First-principles data

Compound, Space group, Case, Functional, Remark, Result
CoIr₃Ti₂, "Pmn2₁, no. 31", -, HSE, doubtful: it relaxed to a cell whose proportions differ from the given one's by over 8%, calculated VBM–CBM gap 0.0 eV
IrNi₂(001) surface, "I4/mmm, no. 139", 10.3 Å slab, OFR2, -, WF 4.8 eV